Computed values

Crystal & Case & Functional & Remark & Result \\
\hline
(101) surface of α-cristobalite SiO$_{2}$ with a single-silanol density of 4.9 nm⁻² & etch step (*O)3SiBr + HCl(g) → (*O)2SiBrCl + *OH (HCl breaking the Si-O back bond), lateral cell size: 1.63 nm² & HSE06-D3(BJ)//r2SCAN+rVV10 with a CCSD(T) cluster correction & r2SCAN+rVV10 missed its lab check on barriers & forward barrier from the adsorbed state 2.01 eV \\
Si(100)-(2×1):F with one F per dimer atom & etch step (*Si)2(*SiF)SnF + HF(g) → (*Si)2SnF2 + *SiHF (HF breaking the Sn-Si dimer bond; Sn in place of the reacting Si atom), lateral cell size: 1.18 nm² & HSE06-D3(BJ)//r2SCAN+rVV10 & r2SCAN+rVV10 missed its lab check on barriers & forward barrier from the adsorbed state 1.53 eV \\
clean Ge(111)-2×2 adatom surface & reaction SiH3Cl(g) → SiH2Cl* + H* (dissociative adsorption; SiH2Cl goes to the Ge rest atom and H to the Ge adatom) at an adatom and the nearest rest atom (bare Ge and bare Ge), 1.66 nm² simulation cell & r2SCAN+rVV10 & this method missed its lab check on barriers & E$_{a}$ (relative to the adsorbed state) 0.67 eV; transition state energy with respect to the isolated reactants 0.33 eV; reverse barrier 0.49 eV; overall barrier height, largest energy difference between any state and a later, higher one 0.67 eV \\
β-Si$_{3}$N$_{4}$(0001) slab with 6.0 NH$_{2}$ and 6.0 NH surface sites per nm² & reaction Ta-N-H* + AlCl3 → Ta-N-AlCl2* + HCl (next cycle's ligand exchange; following N-H* + TaCl5 → N-TaCl4* + HCl and then N-TaCl4* + NH3 → N-TaCl3(NH2)* + HCl and then N-TaCl3(NH2)* + NH3 → N-TaCl2(NH2)2* + HCl and then N-TaCl2(NH2)2* + NH3 → N-TaCl(NH2)3* + HCl and then N-TaCl(NH2)3* + NH3 → N-Ta(NH2)4* + HCl; the grafted Ta is bonded to one NH of the surface), computational cell spanning 1.50 nm^2 & rev-vdW-DF2//r2SCAN+rVV10 & r2SCAN+rVV10 missed its lab check on barriers; a higher saddle may lie on the way; a lower path may exist & ΔE‡ from an intermediate 1.28 eV; E$_{TS}$ relative to the separated reactants -1.40 eV; E(TS) − E(adsorbed products) 0.98 eV \\